In₂Rh₂Th (Cmc2₁) | r2SCAN meta-GGA | atomic volume: 21 Å^3/atom